| Compound | Case | Functional | Remark | Result |
|---|---|---|---|---|
| transformation of CH$_{3}$C(O)OOH plus Si(OH)$_{3}$(PH$_{2}$) into CH$_{3}$COOH plus Si(OH)$_{3}$(OPH$_{2}$) under aqueous conditions | in pure water, 1 M undissociated molecules, continuum solvation only | ωB97M-V/C-PCM//B3LYP-D4 | checked against only a few measurements | ΔG of reaction (25 °C) -411.1 kJ/mol |
| SnF$_{3}$(OSi(OH)$_{3}$) → SnF$_{3}$(OP(O)(OH)$_{2}$) step in water (H$_{3}$PO$_{4}$ consumed, Si(OH)$_{4}$ produced) | in pure water, 1 M undissociated molecules, continuum solvation only | ωB97M-V/C-PCM//B3LYP-D4 | checked against only a few measurements | ΔG of reaction (25 °C) 13.0 kJ/mol |
| HBr + AlCl2(NH2)(H2O) → NH3 + AlBrCl2(H2O) (in water) | 1 M undissociated species in pure water, implicit solvent only | ωB97M-V/SMD//B3LYP-D4 | checked against only a few measurements | ΔG of reaction (25 °C) 7.8 kJ/mol; ΔE$_{rxn}$ (electronic) 6.2 kJ/mol |
| transformation of NH$_{2}$OH plus GeH$_{3}$(GeH$_{3}$) into GeH$_{3}$(ONH$_{2}$) plus GeH$_{4}$ under aqueous conditions | in pure water, 1 M undissociated molecules, continuum solvation only | LC-ωPBE-D3(BJ)/SMD//B3LYP-D4 | checked against only a few measurements | ΔG of reaction (25 °C) 16.3 kJ/mol |
| transformation of NH$_{2}$OH plus GeH$_{2}$(SiH$_{3}$)$_{2}$ into GeH(ONH$_{2}$)(SiH$_{3}$)$_{2}$ plus H$_{2}$ under aqueous conditions | in pure water, 1 M undissociated molecules, continuum solvation only | ωB97M-V/SMD//B3LYP-D4 | checked against only a few measurements | ΔG of reaction (25 °C) 15.7 kJ/mol; ΔE$_{rxn}$ (electronic) 18.0 kJ/mol |
| transformation of S(O)$_{2}$(OH)(OOH) plus Ge(OH)(GeH$_{3}$)$_{3}$ into H$_{2}$SO$_{4}$ plus Ge(OH)(GeH$_{3}$)$_{2}$(OGeH$_{3}$) under aqueous conditions | in pure water, 1 M undissociated molecules, continuum solvation only | PBE0-D3(BJ)/SMD//B3LYP-D4 | checked against only a few measurements | ΔG of reaction (25 °C) -368.3 kJ/mol |
| transformation of H$_{2}$O plus Ge(OH)(OGeH$_{3}$)$_{3}$ into GeH$_{3}$(OH) plus Ge(OH)$_{2}$(OGeH$_{3}$)$_{2}$ under aqueous conditions | in pure water, 1 M undissociated molecules, continuum solvation only | ωB97M-V/C-PCM//B3LYP-D4 | checked against only a few measurements | ΔG of reaction (25 °C) -1.7 kJ/mol |
| reaction HF + Ga(OH)$_{2}$(NHGaF$_{2}$(H$_{2}$O))(H$_{2}$O) → Ga(OH)$_{2}$(NH$_{2}$)(H$_{2}$O) + GaF$_{3}$(H$_{2}$O) in water | in pure water, 1 M undissociated molecules, continuum solvation only | ωB97M-V/SMD//B3LYP-D4 | checked against only a few measurements; the continuum hydrates HF too weakly | ΔG of reaction (25 °C) -34.6 kJ/mol; ΔE$_{rxn}$ (electronic) -17.2 kJ/mol |
| Ti(OH)$_{3}$(OTi(OH)$_{3}$) → Ti(OH)$_{3}$(OC(O)(CH$_{3}$)) step in water (CH$_{3}$COOH consumed, Ti(OH)$_{4}$ produced) | in pure water, 1 M undissociated molecules, continuum solvation only | DLPNO-CCSD(T)/CBS//B3LYP-D4 plus ωB97M-V/SMD solvation | checked against only a few measurements | ΔG of reaction (25 °C) 32.7 kJ/mol |
| transformation of S(O)$_{2}$(OH)(OOH) plus GeH(GeH$_{3}$)$_{3}$ into H$_{2}$SO$_{4}$ plus Ge(OH)(GeH$_{3}$)$_{3}$ under aqueous conditions | in pure water, 1 M undissociated molecules, continuum solvation only | DLPNO-CCSD(T)/CBS//B3LYP-D4 plus ωB97M-V/SMD solvation | checked against only a few measurements | ΔG of reaction (25 °C) -377.6 kJ/mol |
| reaction HCl + Al(OH)$_{2}$(NHAlF(OH)(H$_{2}$O))(H$_{2}$O) → Al(OH)$_{2}$(NH$_{2}$)(H$_{2}$O) + AlFCl(OH)(H$_{2}$O) in water | in pure water, 1 M undissociated molecules, continuum solvation only | PBE0-D3(BJ)/SMD//B3LYP-D4 | checked against only a few measurements | ΔG of reaction (25 °C) -64.2 kJ/mol |
| the aqueous reaction HF + H7FO6Si5 (SMILES F[Si]12O[SiH2]O[SiH](O[SiH2]O1)O[SiH2]O2) → H8F2O6Si5 (SMILES O[SiH2]O[SiH]1O[SiH2]O[Si](F)(F)O[SiH2]O1) | undissociated molecules at 1 mol/L in pure water, no explicit solvent | PBE0-D3(BJ)/SMD//B3LYP-D4 | checked against only a few measurements; the continuum hydrates HF too weakly | ΔG of reaction (25 °C) -8.2 kJ/mol |
| H2O + Al(OH)2(NHAlCl2(H2O))(H2O) → Al(OH)2(NH2)(H2O) + AlCl2(OH)(H2O) in aqueous solution | 1 M undissociated species in pure water, implicit solvent only | ωB97M-V/C-PCM//B3LYP-D4 | checked against only a few measurements | ΔG of reaction (25 °C) -21.4 kJ/mol |
| aqueous reaction H14F2Si10 (SMILES F[Si]1(F)[SiH]2[SiH2][SiH]3[SiH2][SiH]([SiH2]2)[SiH2][SiH]1[SiH2]3) + HOCl → HCl + H14F2OSi10 (SMILES F[Si]1(F)O[SiH]2[SiH2][SiH]3[SiH2][SiH]([SiH2]2)[SiH2][SiH]1[SiH2]3) | in pure water, 1 M undissociated molecules, continuum solvation only | r2SCAN-D4/SMD//B3LYP-D4 | checked against only a few measurements | ΔG of reaction (25 °C) -427.5 kJ/mol |
| the aqueous reaction C2H8O2Si2 (SMILES C[Si]1(C)O[SiH2]O1) + HF → SiF(CH3)2(OSiH2OH) | undissociated molecules at 1 mol/L in pure water, no explicit solvent | DLPNO-CCSD(T)/CBS//B3LYP-D4 plus ωB97M-V/SMD solvation | checked against only a few measurements; the continuum hydrates HF too weakly | ΔG of reaction (25 °C) -119.0 kJ/mol |
| the aqueous reaction H3PO4 + Sc(OH)2(NHScF2(H2O))(H2O) → ScF2(OP(O)(OH)2)(H2O) + Sc(OH)2(NH2)(H2O) | undissociated molecules at 1 mol/L in pure water, no explicit solvent | ωB97M-V/SMD//B3LYP-D4 | checked against only a few measurements | ΔG of reaction (25 °C) -94.7 kJ/mol; ΔE$_{rxn}$ (electronic) -95.7 kJ/mol |
| the aqueous reaction S(O)2(OH)(OOH) + SiH(OH)(SiH3)2 → H2SO4 + Si(OH)2(SiH3)2 | undissociated molecules at 1 mol/L in pure water, no explicit solvent | r2SCAN-D4/SMD//B3LYP-D4 | checked against only a few measurements | ΔG of reaction (25 °C) -440.5 kJ/mol |
| Ta(O)(OH)$_{2}$(NHTa(O)(OH)$_{2}$) → Ta(O)(OH)$_{2}$(OP(O)(OH)$_{2}$) step in water (H$_{3}$PO$_{4}$ consumed, Ta(O)(OH)$_{2}$(NH$_{2}$) produced) | in pure water, 1 M undissociated molecules, continuum solvation only | PBE0-D3(BJ)/SMD//B3LYP-D4 | checked against only a few measurements | ΔG of reaction (25 °C) -49.2 kJ/mol |
| the aqueous reaction H2O2 + GeH2F(SiH3) → H2O + GeH2F(OSiH3) | undissociated molecules at 1 mol/L in pure water, no explicit solvent | LC-ωPBE-D3(BJ)/SMD//B3LYP-D4 | checked against only a few measurements | ΔG of reaction (25 °C) -440.6 kJ/mol |
| the aqueous reaction S(O)2(OH)(OOH) + GeH(SiH3)3 → H2SO4 + GeH(SiH3)2(OSiH3) | undissociated molecules at 1 mol/L in pure water, no explicit solvent | r2SCAN-D4/SMD//B3LYP-D4 | checked against only a few measurements | ΔG of reaction (25 °C) -414.9 kJ/mol |
| transformation of HF plus GeF$_{2}$(OH)(OSiH$_{3}$) into SiH$_{3}$(OH) plus GeF$_{3}$(OH) under aqueous conditions | in pure water, 1 M undissociated molecules, continuum solvation only | DLPNO-CCSD(T)/CBS//B3LYP-D4 plus ωB97M-V/SMD solvation | checked against only a few measurements; the continuum hydrates HF too weakly | ΔG of reaction (25 °C) -6.9 kJ/mol |
| reaction CH$_{3}$C(O)OOH(aq) + Si(OH)$_{3}$(Si(SiH$_{3}$)$_{3}$)(aq) → CH$_{3}$COOH(aq) + Si(OH)$_{3}$(OSi(SiH$_{3}$)$_{3}$)(aq) | in pure water, 1 M undissociated molecules, continuum solvation only | LC-ωPBE-D3(BJ)/SMD//B3LYP-D4 | checked against only a few measurements | ΔG of reaction (25 °C) -500.4 kJ/mol |
| transformation of SiF$_{3}$(CH$_{2}$SiH$_{3}$) plus H$_{2}$O$_{2}$ into SiF$_{3}$(OCH$_{2}$SiH$_{3}$) plus H$_{2}$O under aqueous conditions | in pure water, 1 M undissociated molecules, continuum solvation only | ωB97M-V/C-PCM//B3LYP-D4 | checked against only a few measurements | ΔG of reaction (25 °C) -293.1 kJ/mol |
| the aqueous reaction HOCl + SiH(OH)(SiH3)2 → HCl + SiH(OH)(SiH3)(OSiH3) | undissociated molecules at 1 mol/L in pure water, no explicit solvent | PBE0-D3(BJ)/SMD//B3LYP-D4 | checked against only a few measurements | ΔG of reaction (25 °C) -416.5 kJ/mol |